DFT results

diffusion of the pair of substitutional Ti and a vacancy on Ru sites along the Σ5 (310)[001] symmetric tilt grain boundary in CsCl-type RuAl | RPBE (remark: not checked against measurements; not relaxed in its magnetic state) | point-defect segregation energy from bulk RuAl (negative if exothermic): -1.86 eV